substitutional Pd at the Ta site 1.3 Å below the Al-terminated Al₃Ta(110) surface / rev-vdW-DF2 / height of Pd relative to the top atomic plane of the clean surface -1.41 Å / Pd off-centering distance 0.15 Å / closest palladium–aluminum contact distance 2.52 Å / Pd Bader charge -1.62 e / largest host-lattice atomic displacement u_max 0.16 Å
single palladium atom substituted into the ruthenium lattice 4.6 Å beneath the (101̄0) face / rev-vdW-DF2 / height of Pd relative to the top atomic plane of the clean surface -4.59 Å / Pd off-centering distance 0.00 Å / closest palladium–ruthenium contact distance 2.67 Å / Pd Bader charge -0.27 e / largest host-lattice atomic displacement u_max 0.03 Å